First-principles data

We ran r²SCAN on the (111) surface of L12 Pt3Mn (Pm-3m) (9.1 Å film) (remark: doubtful) and found that its density of states N(E) averaged over approximately E_F ± 0.2 eV is 0.854 states/eV per atom.